First-principles data

r2SCAN+rVV10 gives the reaction N-H* + MoO2Cl2 → N-MoO2Cl* + HCl on TiN(111) with NH adsorbed at full coverage in the would-be N positions of the next layer (0.93 nm² cell) a length of the new Mo-N bond in the product of 1.86 Å.